First-principles data

GeAs2S2Te2 (No. 25) / r²SCAN / ΔEf: 0.06 eV/atom
TiTaCo4Ni2 (No. 25) / PET-OMat-S (machine-learned potential) / lowest zone-center optical phonon frequency (negative if imaginary): 138.2 cm^-1
Ni3Co3Ga2 (No. 47), +2.4% biaxial strain in the (001) plane / HSE (remark: doubtful: the cell isn't fully relaxed) / calculated electronic band gap: 0.00 eV
CsBaH3 (No. 221) / SevenNet-0 (machine-learned potential) / lowest zone-center optical phonon frequency (negative if imaginary): -201.3 cm^-1
LaSn2NbO6 (No. 148) / SevenNet-0 (machine-learned potential) (remark: without LO-TO splitting) / highest optical phonon frequency at Γ: 663 cm^-1
ZrRuCoGa (No. 216) / SCAN / atomic volume: 14.4 Å^3/atom
HfAgZn2 (No. 225) / PET-OMat-S (machine-learned potential) / ΔEf: -0.10 eV/atom
Ba2AuP (No. 160) / N12 (remark: without LO-TO splitting) / highest optical phonon frequency at Γ: 205 cm^-1